GaN (gallium nitride), Ca-on-Ga substitution next to an In-on-Ga substitution, charge +1, spin 1, about Cs symmetry, nucleus: N with 3 Ga at 1.96 to 1.99 Å and 1 Ca at 2.26 Å, with the most spin, mean of 2 alike by PBEsol on HSE06 geometries -> ¹⁴N isotropic hyperfine coupling constant 5.80 MHz, ¹⁴N dipolar HFCC A_dip (A∥ = A_iso + 2A_dip) 8.73 MHz, CQ(¹⁴N) 0.39 MHz, net unpaired spin inside the atomic Voronoi polyhedron 0.382 electrons
Ru2Al3 intermetallic (I4/mmm, No. 139), Re-on-Al substitution, lowest-energy inequivalent site by DFT-r2SCAN -> Bader charge on Re 0.14 e, μ(Re) 0 μ_B, relaxation volume 1.9 Å3, minimum Re-Ru distance 2.62 Å, minimum Re-Al distance 2.84 Å
clean TiN(100) surface, surface N atom (bonded to 5 Ti, and to Al of the adsorbate; level with the adsorbate-free surface's top heavy atom) beside the adsorbed product of the step AlEt3 → AlEt2* + Et*, surface coverage 0.86 nm⁻² by r2SCAN on r2SCAN+rVV10 geometries (remark: the product may have lower forms) -> net Bader charge of the nitrogen atom in the ground state -2.04 e, Q_Bader of N (final state, incl. core-hole charge) -1.63 e
tetragonal STO, Mo-on-Ti substitution, spin magnetic moments of 1 and 2 μB in charge states +1 and 0, respectively by r2SCAN + one-dimensional multiphonon theory with HSE06 coupling (remark: the carrier changes its orbital on the way; depends on the cell's size; may include a distortion of the host itself; such values missed their lab check badly, and real capture can be far faster) -> electron trapping cross-section at 300 K, direct multiphonon mechanism, trap charge +1 before capture 4.8e-15 cm²
Ge(100)-(2×1), with one Cl on each dimer atom, after adsorbing 0.8 O per nm², removal of one surface atom as GeO(g), 1.28 nm² cell by r2SCAN+rVV10 (remark: not checked against measurements; a rebuilt layer, which a real surface needn't reach; an upper bound) -> minimum removal energy over the sites sampled, any ligands coming from the surface 3.87 eV
O_i at the (100) 180° domain wall in Pca2₁ HfO2, tetragonal sense reversed at the wall, polar layers in step, q = -2, defect at (0, 0, 0.5) of the non-polar parent cell, 51 Å²/defect of wall by r2SCAN on r2SCAN+rVV10 geometries (remark: not checked against measurements; the interstitial leaves its cage as the wall passes; the defect changes its form as the wall passes; uncorrected for its images' field, which can attract the wall) -> defect energy offset between the two domains, magnitude 0.001 eV
protonolysis reaction HfF4 + CH3CH(CH3)OH → Hf(CH3CH(CH3)O)F3 + HF in the gas phase by transition-state theory with Eckart tunneling on PW6B95-D3(BJ)//ωB97X-D3(BJ) (remark: the same calculation in ωB97M-V missed its lab check on rates; overstated, as the saddle lies below the reactants) -> common logarithm of the high-pressure limiting rate coefficient in cm³ molecule⁻¹ s⁻¹ at 100 °C -13.9, common logarithm of the high-pressure limiting rate coefficient in cm³ molecule⁻¹ s⁻¹ at 200 °C -14.1, common logarithm of the high-pressure limiting rate coefficient in cm³ molecule⁻¹ s⁻¹ at 300 °C -14.3, common logarithm of the high-pressure limiting rate coefficient in cm³ molecule⁻¹ s⁻¹ at 400 °C -14.4
O vacancy with added 2 F near the interface of SiO2 on Si0.75Ge0.25(001) strained to Si, Si0.75Ge0.25 side of interface 1, d = 0.3 Å by DFT-r2SCAN (remark: one site in one model; includes a wider rearrangement of the stack; not checked against measurements) -> binding energy (positive if bound) relative to 2 separate atoms of interstitial F 8.4 Å into the Si0.75Ge0.25 (Fermi level at the VBM of Si0.75Ge0.25) 4.22 eV, binding energy (positive if bound) relative to 2 separate atoms of interstitial F 8.4 Å into the Si0.75Ge0.25 (Fermi level at mid-gap of Si0.75Ge0.25) 4.79 eV, binding energy (positive if bound) relative to 2 separate atoms of interstitial F 8.4 Å into the Si0.75Ge0.25 (Fermi level at the CBM of Si0.75Ge0.25) 4.44 eV